Calculated properties

| formula | space group | case | functional | remark | result |
|---|---|---|---|---|---|
| NbLuO₄ | C2/m | hole-type charge carriers | HSE06 + spin-orbit coupling | The holes are so heavy that they may hop rather than move in bands, which the calculation assumes | thermopower at 300 K for a doping level of 1e+18 cm⁻³ 828 uV/K; thermopower at 300 K for a doping level of 1e+19 cm⁻³ 630 uV/K; thermopower at 300 K for a doping level of 1e+20 cm⁻³ 432 uV/K; thermopower at 300 K for a doping level of 1e+21 cm⁻³ 233 uV/K |
| AuSb₂S₂ | P2₁/m | CB electrons | HSE06 + spin-orbit coupling | - | thermopower at 300 K for a doping level of 1e+21 cm⁻³ 1 uV/K |
| PtCaGe₂ | Immm | CB electrons | HSE06 + spin-orbit coupling | - | thermopower at 300 K for a doping level of 1e+18 cm⁻³ -4 uV/K; thermopower at 300 K for a doping level of 1e+19 cm⁻³ -4 uV/K; thermopower at 300 K for a doping level of 1e+21 cm⁻³ -2 uV/K |
| YAg2ScO4 | P-3m1 | electrons | r2SCAN + spin-orbit coupling | - | thermopower at 300 K for a doping level of 1e+21 cm⁻³ -29 uV/K |
| HfP2 | Pnma | holes | r2SCAN + spin-orbit coupling | The undoped crystal's own electrons and holes change the coefficient by 10 μV/K or more up to 10²¹ per cm³ at 300 K, up to 10²¹ at 600 K and up to 10²¹ at 900 K, and the second set's often at heavier doping and lower temperature too. Those values, of which some even have their sign reversed, hang on the overlap, and on giving electrons and holes the same relaxation time. r2SCAN can close a real gap. HSE06 gives these bands no gap | thermopower at 300 K for a doping level of 1e+18 cm⁻³ 1 uV/K; thermopower at 300 K for a doping level of 1e+19 cm⁻³ 1 uV/K; thermopower at 300 K for a doping level of 1e+20 cm⁻³ 1 uV/K; thermopower at 300 K for a doping level of 1e+21 cm⁻³ -1 uV/K |
| YAsTe | Pnma | hole-type charge carriers | HSE06 + spin-orbit coupling | - | thermopower at 300 K for a doping level of 1e+18 cm⁻³ -6 uV/K; thermopower at 300 K for a doping level of 1e+20 cm⁻³ -4 uV/K |
| ZnCu₂O₄ | I4₁/amd | hole-type charge carriers | HSE06 + spin-orbit coupling | - | thermopower at 300 K for a doping level of 1e+18 cm⁻³ 814 uV/K; thermopower at 300 K for a doping level of 1e+19 cm⁻³ 615 uV/K; thermopower at 300 K for a doping level of 1e+20 cm⁻³ 417 uV/K; thermopower at 300 K for a doping level of 1e+21 cm⁻³ 218 uV/K |
| La3AgGeS7 | P63 | electrons | HSE06 + spin-orbit coupling | - | thermopower at 300 K for a doping level of 1e+21 cm⁻³ -30 uV/K |
| BaZnGe | P63/mmc | electrons | HSE06 + spin-orbit coupling | - | thermopower at 300 K for a doping level of 1e+20 cm⁻³ -4 uV/K |
| In₄Te₃ | Pnnm | hole-type charge carriers | HSE06 + spin-orbit coupling | - | thermopower at 300 K for a doping level of 1e+21 cm⁻³ 6 uV/K |
| Bi2MgO6 | P42/mnm | holes | HSE06 + spin-orbit coupling | - | thermopower at 300 K for a doping level of 1e+21 cm⁻³ 57 uV/K |
| Na₂N₂H₁₈B₁₂ | P3̄m1 | hole-type charge carriers | HSE06 + spin-orbit coupling | The holes are so heavy that they may hop rather than move in bands, which the calculation assumes | thermopower at 300 K for a doping level of 1e+18 cm⁻³ 796 uV/K; thermopower at 300 K for a doping level of 1e+19 cm⁻³ 598 uV/K; thermopower at 300 K for a doping level of 1e+20 cm⁻³ 400 uV/K; thermopower at 300 K for a doping level of 1e+21 cm⁻³ 204 uV/K |
| MgS | P63mc | holes | r2SCAN + spin-orbit coupling | - | thermopower at 300 K for a doping level of 1e+18 cm⁻³ 640 uV/K; thermopower at 300 K for a doping level of 1e+19 cm⁻³ 443 uV/K; thermopower at 300 K for a doping level of 1e+20 cm⁻³ 257 uV/K; thermopower at 300 K for a doping level of 1e+21 cm⁻³ 123 uV/K |
| C₇H₇LaN₂O₈ | P1̄ | hole-type charge carriers | HSE06 + spin-orbit coupling | The holes are so heavy that they may hop rather than move in bands, which the calculation assumes | thermopower at 300 K for a doping level of 1e+18 cm⁻³ 726 uV/K; thermopower at 300 K for a doping level of 1e+19 cm⁻³ 528 uV/K; thermopower at 300 K for a doping level of 1e+20 cm⁻³ 329 uV/K; thermopower at 300 K for a doping level of 1e+21 cm⁻³ 131 uV/K |
| Al₃LuC₃ | P6₃/mmc | hole-type charge carriers | HSE06 + spin-orbit coupling | - | thermopower at 300 K for a doping level of 1e+21 cm⁻³ 34 uV/K |
| monoclinic SnK₂Cl₆ | - | CB electrons | r2SCAN + spin-orbit coupling | - | thermopower at 300 K for a doping level of 1e+21 cm⁻³ -22 uV/K |